With r2SCAN+SOC, we obtain for a neutral Y-on-Ir antisite in Y2IrRh (space group P4/mmm) (32-atom cell, from the pure elements) a formation energy of 2.80 eV.
With r²SCAN, we obtain for neutral V_{Zr} in HfZr4C4 (space group I4/m) (36-atom supercell, elemental reference states) a formation energy of 6.93 eV.
Calculations on neutral V_{Y} (5-fold site) in Y8CTe3S3 (space group R-3m) (30-atom supercell, elemental reference states) with LDA (remark: doubtful: it includes the strain energy of another functional's geometry) yield a formation energy of 2.41 eV.
Calculations on a neutral Sn-on-Ga antisite in ZnGa2SnO6 (space group P-3m1) (40-atom cell, from the pure elements) with PBEsol (remark: doubtful) yield a formation energy of 1.75 eV.
With WC, we obtain for neutral H_{i} in WPt12 (space group Im-3) (26-atom supercell, W-rich conditions) (remark: doubtful: it includes the strain energy of another functional's geometry) a formation energy of -0.20 eV.
With vdW-DF, we obtain for neutral H_{i} in Ti3Nb2 (space group I4/mmm) (25-atom supercell, Nb-rich conditions) (remark: doubtful: it includes the strain energy of another functional's geometry) a formation energy of -0.32 eV.
Calculations on neutral Sb_{In} (site 4 of 4) in In2AlAsSb2 (space group Pm) (24-atom supercell, elemental reference states) with PET-OMat-S (machine-learned potential) yield a formation energy of 1.14 eV.
With r2SCAN+rVV10, we obtain for neutral H_{i} in SrY3Zn4 (space group P4/mmm) (32-atom supercell, elemental reference states) a formation energy of -0.40 eV.